monoclinic Na₃Mn₂Cl₈ (C2/m) / r2SCAN+U+rVV10 / mean Bader basin volume V_Bader of Na: 8.8 Å3 / mean Bader basin volume V_Bader of Mn: 10.6 Å3 / mean Bader basin volume V_Bader of Cl: 31.2 Å3
orthorhombic YSc₂IO₈ (Cmmm) / r²SCAN / mean Bader basin volume V_Bader of Y: 12.4 Å3 / mean Bader basin volume V_Bader of Sc: 8.7 Å3 / mean Bader basin volume V_Bader of I: 8.3 Å3 / mean Bader basin volume V_Bader of O: 14.1 Å3
monoclinic Sr₆Y₃Cu₈FeO₂₂ (P2/m) / r2SCAN+U / mean Bader basin volume V_Bader of Sr: 16.2 Å3 / mean Bader basin volume V_Bader of Y: 11.7 Å3 / mean Bader basin volume V_Bader of Cu: 9.7 Å3 / mean Bader basin volume V_Bader of Fe: 6.7 Å3 / mean Bader basin volume V_Bader of O: 12.3 Å3
tetragonal Ba₂SnAs₂ (P4/mbm) / r2SCAN+rVV10 / mean Bader basin volume V_Bader of Ba: 27.6 Å3 / mean Bader basin volume V_Bader of Sn: 36.6 Å3 / mean Bader basin volume V_Bader of As: 30.5 Å3
orthorhombic CaPd₅Si₃ (Pnma) / r²SCAN / mean Bader basin volume V_Bader of Ca: 12.8 Å3 / mean Bader basin volume V_Bader of Pd: 17.8 Å3 / mean Bader basin volume V_Bader of Si: 13.4 Å3
Bi24O33(AsO4)2 (P222) / r²SCAN / mean Bader basin volume V_Bader of Bi: 20.1 Å3 / mean Bader basin volume V_Bader of As: 7.7 Å3 / mean Bader basin volume V_Bader of O: 14.4 Å3
triclinic C₁₆H₁₄N₄O₃S (P1̄) / r2SCAN+rVV10 / mean Bader basin volume V_Bader of C: 10.0 Å3 / mean Bader basin volume V_Bader of H: 5.8 Å3 / mean Bader basin volume V_Bader of O: 14.8 Å3 / mean Bader basin volume V_Bader of N: 13.1 Å3 / mean Bader basin volume V_Bader of S: 26.0 Å3
Ba2AuPaS5 (Cmc21) / r2SCAN+rVV10 / mean Bader basin volume V_Bader of Ba: 26.0 Å3 / mean Bader basin volume V_Bader of Au: 24.1 Å3 / mean Bader basin volume V_Bader of Pa: 18.9 Å3 / mean Bader basin volume V_Bader of S: 27.8 Å3
tetragonal Ca₂NiZn₃Ga₄ (P4̄m2) / r²SCAN / mean Bader basin volume V_Bader of Ca: 14.2 Å3 / mean Bader basin volume V_Bader of Ni: 17.4 Å3 / mean Bader basin volume V_Bader of Zn: 18.5 Å3 / mean Bader basin volume V_Bader of Ga: 20.2 Å3
tetragonal Hf₃Au₄Sn₄ (I4̄2m) / r²SCAN / mean Bader basin volume V_Bader of Hf: 15.4 Å3 / mean Bader basin volume V_Bader of Au: 28.7 Å3 / mean Bader basin volume V_Bader of Sn: 25.7 Å3
monoclinic Rb₃PbF₇ (Cm) / r²SCAN / mean Bader basin volume V_Bader of Rb: 26.6 Å3 / mean Bader basin volume V_Bader of Pb: 12.5 Å3 / mean Bader basin volume V_Bader of F: 16.7 Å3
Sr2CeIrO6 (P21/c) / r²SCAN / mean Bader basin volume V_Bader of Sr: 16.7 Å3 / mean Bader basin volume V_Bader of Ce: 15.2 Å3 / mean Bader basin volume V_Bader of Ir: 12.0 Å3 / mean Bader basin volume V_Bader of O: 13.4 Å3
triclinic C₁₂H₁₂CdCl₂N₂O₂ (P1̄) / r2SCAN+rVV10 / mean Bader basin volume V_Bader of N: 14.0 Å3 / mean Bader basin volume V_Bader of H: 5.6 Å3 / mean Bader basin volume V_Bader of Cd: 15.6 Å3 / mean Bader basin volume V_Bader of C: 8.5 Å3 / mean Bader basin volume V_Bader of O: 14.1 Å3 / mean Bader basin volume V_Bader of Cl: 28.1 Å3
PdCuAu2 (P4/mmm) / r²SCAN / mean Bader basin volume V_Bader of Pd: 15.3 Å3 / mean Bader basin volume V_Bader of Cu: 10.7 Å3 / mean Bader basin volume V_Bader of Au: 17.7 Å3
Ni2Zr3B2N3 (I4/mmm) / r²SCAN / mean Bader basin volume V_Bader of Ni: 10.3 Å3 / mean Bader basin volume V_Bader of Zr: 11.6 Å3 / mean Bader basin volume V_Bader of B: 6.3 Å3 / mean Bader basin volume V_Bader of N: 12.8 Å3
monoclinic C₂H₄F₂O₆Pb₂S₂ (C2/c) / r2SCAN+rVV10 / mean Bader basin volume V_Bader of Pb: 20.1 Å3 / mean Bader basin volume V_Bader of H: 6.1 Å3 / mean Bader basin volume V_Bader of C: 8.7 Å3 / mean Bader basin volume V_Bader of O: 15.7 Å3 / mean Bader basin volume V_Bader of S: 5.0 Å3 / mean Bader basin volume V_Bader of F: 13.7 Å3
orthorhombic Ru₂Rh₃Pt₃ (Immm) / r²SCAN / mean Bader basin volume V_Bader of Ru: 13.0 Å3 / mean Bader basin volume V_Bader of Rh: 13.5 Å3 / mean Bader basin volume V_Bader of Pt: 15.7 Å3
triclinic AgCu₂RuF₈ (P1̄) / r2SCAN+U / mean Bader basin volume V_Bader of Ag: 19.0 Å3 / mean Bader basin volume V_Bader of Cu: 10.3 Å3 / mean Bader basin volume V_Bader of Ru: 11.9 Å3 / mean Bader basin volume V_Bader of F: 13.1 Å3
monoclinic Rb₃UF₇ (Cm) / r2SCAN+U / mean Bader basin volume V_Bader of Rb: 26.2 Å3 / mean Bader basin volume V_Bader of U: 17.0 Å3 / mean Bader basin volume V_Bader of F: 17.3 Å3
tetragonal Mn₂FeInC (P4/mmm) / r²SCAN / mean Bader basin volume V_Bader of Mn: 11.4 Å3 / mean Bader basin volume V_Bader of Fe: 12.1 Å3 / mean Bader basin volume V_Bader of In: 19.8 Å3 / mean Bader basin volume V_Bader of C: 10.7 Å3
K2Hg3Ge2S8 (C2) / r2SCAN+rVV10 / mean Bader basin volume V_Bader of K: 20.6 Å3 / mean Bader basin volume V_Bader of Hg: 24.6 Å3 / mean Bader basin volume V_Bader of Ge: 12.6 Å3 / mean Bader basin volume V_Bader of S: 29.9 Å3
MgZn2-type SmRe₂ / r²SCAN / mean Bader basin volume V_Bader of Sm: 16.6 Å3 / mean Bader basin volume V_Bader of Re: 20.3 Å3
orthorhombic ordered CaTe₀.₈Se₀.₂ (Immm) / r2SCAN+rVV10 / mean Bader basin volume V_Bader of Ca: 14.6 Å3 / mean Bader basin volume V_Bader of Te: 48.2 Å3 / mean Bader basin volume V_Bader of Se: 41.5 Å3
orthorhombic Mg₅RhPd₆ (Immm) / r²SCAN / mean Bader basin volume V_Bader of Mg: 5.4 Å3 / mean Bader basin volume V_Bader of Rh: 19.1 Å3 / mean Bader basin volume V_Bader of Pd: 23.1 Å3